First-principles data

Crystal  Space group  Case  Method  Calculated energy gap [eV]
(001) Pb2O3 surface  P21/c  10.8 Å thick film  HSE06  2.1